Simulation summary

[HSE06] HgBi₂ (P3̄m1), (0001) slab, 10.7 Å thick film: calculated electronic band gap = 0.00 eV
[PBEsol] Fe₂Co₃ (P6̄m2) (remark: doubtful): lattice constant a = 2.447 Å, unit-cell edge length c = 19.62 Å
[HSE06] stannite Cu₂CdGeSe₄ (I4̄2m), Sb at the Se position, 1 out of 16 (remark: doubtful: it includes the strain energy of another functional's geometry): ΔE_sub = 1.77 eV
[r2SCAN] TaNbPt₁₄ (P4/mmm): lattice constant a = 5.576 Å, unit-cell edge length c = 7.987 Å
[LDA] TaMo₃S₆Se₂ (P6̄m2), Cl at the S position (site 3 of 3), 1 out of 18: density of electronic states g(E) within roughly 0.4 eV on either side of the Fermi level = 0.384 states/eV per atom
[mBJ] LuSc₃H₄O₄Se₄ (Cm) (remark: doubtful): hole effective mass m_h* harmonically averaged over directions = 0.777 m₀
[PBEsol] BeZn3Te4 (P-4m2), Br substituting for Te (next to 2 Be and 2 Zn), 1 in 16: calculated largest spacing between adjacent energy levels near the Fermi level = 1.337 eV, calculated E_gap (HOMO-LUMO) = 0.000 eV
[PET-MAD-S 1.6 (machine-learned potential)] BaSrIn₂P₂ (Imma): K_0 = 35 GPa